Calculated properties

Within MS1, the (110) surface of Y2NiZn (space group Fm-3m, No. 225) (slab thickness = 12.1 Å) (remark: doubtful: it includes the strain energy of another functional's geometry) is found to have a surface energy of 1.10 J/m². The (100) surface of Ga2O3 (space group Pbcn) (3.7 Å film) was studied in PBEsol, where its surface energy equals 1.30 J/m². Within PBEsol, the (010) surface of SmOF (space group Pnma, No. 62) (slab thickness = 3.7 Å) is found to have a surface energy of 0.62 J/m². Within BEEF-vdW, the (100) surface of Sr2As (space group I4/mmm, No. 139) (slab thickness = 4.8 Å) (remark: doubtful: it includes the strain energy of another functional's geometry) is found to have a surface energy of 0.31 J/m².